Q: What does DFT (r2SCAN) give for near-interfacial indium vacancy in the Al₂O₃/In₀.₅Ga₀.₅As(110) system (2.6 Å into the In0.5Ga0.5As from interface 2, the lower (110) face of In0.5Ga0.5As against Al2O3, at a site bonded to 4 As) (remark: one site in one model; one charge is only metastable; the defect moves or rebonds away from this site; includes a wider rearrangement of the stack; not converged with the cell's size; an unsure charge correction; the same calculation in HSE06 missed its lab check)?
A: The energy of the +1/-1 transition level relative to the valence-band edge of In₀.₅Ga₀.₅As is -0.47 eV.

Q: What does TASK give for an As vacancy near the pseudomorphic In₀.₅Ga₀.₅As/InP(001) interface (9.6 Å into the In0.5Ga0.5As from interface 2, at a site bonded to 2 Ga + 2 In) (remark: one site in one model; one charge is only metastable; the same calculation in HSE06 missed its lab check)?
A: The energy of the +3/+2 transition level relative to the valence-band edge of In₀.₅Ga₀.₅As is -0.26 eV, the energy of the +3/+1 transition level relative to the valence-band edge of In₀.₅Ga₀.₅As is -0.52 eV and the energy of the +2/+1 transition level relative to the valence-band edge of In₀.₅Ga₀.₅As is -0.78 eV.